Compound  System  Theory  Remark  Stable charge across the gap of Si [e]
substitutional Hf_Si near the interface of HfO2 with an Si(001) substrate  2.7 Å into the Si from interface 2, the lower (001) face of Si against HfO2, at a site bonded to 4 Si  TASK  one site in one model; shallow levels aren't counted  0.00
Si2N2O/Si(001) interface  Si dangling bond (backed by three Si, a centre of the Pb family) with P in place of the Si near the interface, 0.9 Å into the Si from interface 1  HISS  one site in one model; shallow levels aren't counted  0.00
O vacancy near the SiO2/Si(001) interface (model 3)  0.4 Å into the amorphous SiO2 from interface 1, at a site bonded to 2 Si  HSE06 hybrid DFT  one site in one model; shallow levels aren't counted  0.00
Zr on Si's site near the interface of Hf0.5Zr0.5O2/SiO2 on Si(001)  2.5 Å into the amorphous SiO2 from interface 4, the lower (001) face of Si against SiO2, at a site bonded to 4 O  r2SCAN meta-GGA  one site in one model; shallow levels aren't counted  0.00
an N dangling bond (backed by two Si) with added F near the interface of Si3N4 on Si(001)  0.4 Å into the amorphous Si3N4 from interface 1  HSE06 hybrid DFT  one site in one model; shallow levels aren't counted; a lower structure may be missing; its depth differs with its charge  0.00
interstitial O near the interface of HfO2/SiO2 on Si(110)  1.1 Å into the amorphous SiO2 from interface 1, the upper (110) face of Si against SiO2, bonded to 2 Si at charge 0, bonded to 2 Si at charge -2  TASK  one site in one model; shallow levels aren't counted; the defect moves or rebonds away from this site  0.00
O vacancy with added H and Cl near the interface of Si4O5N2 on Si(001)  0.3 Å into the amorphous Si4O5N2 from interface 1  HSE06 hybrid DFT  one site in one model; shallow levels aren't counted; its depth differs with its charge  0.00
silicon monovacancy near the interface of Al2O3 with the (001) face of silicon  0.2 Å into the Si from interface 1, the upper (001) face of Si against Al2O3, at a site bonded to 2 O + 2 Si  r2SCAN meta-GGA  one site in one model; shallow levels aren't counted; includes a wider rearrangement of the stack; its rebonding leaves an atom further out short of a bond  0.00